First-principles data

At the phonons alone in r²SCAN, at 300 K level, Zr3Si2 (space group #127) (spin-orbit: if heavy) shows a phonon-limited resistivity at 300 K of 34.54 μΩ cm and a mean free path of electrons at 300 K in r2SCAN, with any correction for spin-orbit coupling of 4.7 nm.